DFT results

The reaction Cl* → Cl(g) (desorption of a radical) at a surface C atom on diamond (111) face with all other surface sites capped by H atoms (C-H at a neighbouring site, 0.88 nm² periodic surface cell) was studied in HSE06-D3(BJ)//r2SCAN+rVV10 (remark: not checked against measurements), where its desorption energy equals 3.81 eV.

The reaction Cl* → Cl(g) (desorption of a radical) at a surface Al atom on AlAs (110) surface, otherwise clean (an adjacent As free of adsorbates, cell area 1.36 nm²) was studied in RPBE//r2SCAN+rVV10 (remark: not checked against measurements), where its desorption energy equals 2.71 eV.